{"formula": "Ga dangling bond (backed by three N) after H addition, near the Al₂SiO₅/GaN(0001) interface", "case": "at a depth of 0.8 Å in GaN, measured from interface 1 between its Ga face (0001) and Al₂SiO₅", "xc": "r2SCAN meta-GGA", "remark": "one site in one model; a lower structure may be missing; a form with H as a separate proton is probably lower; not checked against measurements", "H binding energy, E_F at the valence band top of GaN, reference interstitial H 5.1 Å into GaN, positive when bound [eV]": -1.47}